Compound & Case & Theory & Remark & Result \\
\hline
an isolated pair of neutral Ti and Sb atoms & lowest electronic state found & scalar-relativistic r2SCAN & - & energy of the next electron configuration found above the lowest at 0.5 Å separation 0.33 eV; energy of the next electron configuration found above the lowest at 0.6 Å separation 0.63 eV; energy of the next electron configuration found above the lowest at 0.9 Å separation 0.19 eV; energy of the next electron configuration found above the lowest at 1 Å separation 0.95 eV; energy of the next electron configuration found above the lowest at 1.1 Å separation 0.42 eV; energy of the next electron configuration found above the lowest at 1.2 Å separation 0.67 eV \\
isolated neutral Be–I diatomic system & lowest of the calculated electronic states & scalar-relativistic r2SCAN & the basis may hold a barely bound electron too tightly & energy of the next electron configuration found above the lowest at 0.3 Å separation 0.40 eV \\
an isolated pair of neutral C and Ga atoms & lowest electronic state found & scalar-relativistic r2SCAN & - & energy of the next electron configuration found above the lowest at 1 Å separation 0.07 eV; energy of the next electron configuration found above the lowest at 1.1 Å separation 0.54 eV; energy of the next electron configuration found above the lowest at 1.4 Å separation 0.45 eV; energy of the next electron configuration found above the lowest at 1.5 Å separation 0.07 eV; energy of the next electron configuration found above the lowest at 1.6 Å separation 0.51 eV \\
isolated neutral V–Sr diatomic system & lowest of the calculated electronic states & scalar-relativistic r2SCAN & - & energy of the next electron configuration found above the lowest at 0.9 Å separation 0.96 eV; energy of the next electron configuration found above the lowest at 1 Å separation 0.05 eV; energy of the next electron configuration found above the lowest at 1.1 Å separation 0.50 eV; energy of the next electron configuration found above the lowest at 1.2 Å separation 0.02 eV; energy of the next electron configuration found above the lowest at 1.3 Å separation 0.28 eV; energy of the next electron configuration found above the lowest at 1.4 Å separation 0.43 eV \\
isolated neutral Be–Ge diatomic system & lowest of the calculated electronic states & scalar-relativistic r2SCAN & - & energy of the next electron configuration found above the lowest at 0.7 Å separation 0.89 eV; energy of the next electron configuration found above the lowest at 0.8 Å separation 0.73 eV; energy of the next electron configuration found above the lowest at 0.9 Å separation 0.56 eV; energy of the next electron configuration found above the lowest at 1 Å separation 0.30 eV; energy of the next electron configuration found above the lowest at 1.1 Å separation 0.07 eV; energy of the next electron configuration found above the lowest at 1.2 Å separation 0.53 eV \\
isolated neutral V–Zn diatomic system & lowest of the calculated electronic states & scalar-relativistic r2SCAN & - & energy of the next electron configuration found above the lowest at 1 Å separation 0.27 eV; energy of the next electron configuration found above the lowest at 1.1 Å separation 0.16 eV; energy of the next electron configuration found above the lowest at 1.2 Å separation 0.20 eV; energy of the next electron configuration found above the lowest at 1.3 Å separation 0.33 eV; energy of the next electron configuration found above the lowest at 1.4 Å separation 0.53 eV; energy of the next electron configuration found above the lowest at 1.5 Å separation 0.67 eV \\
isolated neutral Kr–Sb diatomic system & lowest of the calculated electronic states & scalar-relativistic r2SCAN & - & energy of the next electron configuration found above the lowest at 0.7 Å separation 0.10 eV; energy of the next electron configuration found above the lowest at 0.8 Å separation 0.80 eV; energy of the next electron configuration found above the lowest at 2.4 Å separation 0.49 eV; energy of the next electron configuration found above the lowest at 2.6 Å separation 0.16 eV; energy of the next electron configuration found above the lowest at 2.8 Å separation 0.65 eV \\
isolated neutral H–Ti diatomic system & lowest of the calculated electronic states & scalar-relativistic r2SCAN & - & energy of the next electron configuration found above the lowest at 0.7 Å separation 0.01 eV; energy of the next electron configuration found above the lowest at 0.8 Å separation 0.01 eV; energy of the next electron configuration found above the lowest at 0.9 Å separation 0.02 eV; energy of the next electron configuration found above the lowest at 1 Å separation 0.07 eV; energy of the next electron configuration found above the lowest at 1.1 Å separation 0.07 eV; energy of the next electron configuration found above the lowest at 1.2 Å separation 0.06 eV \\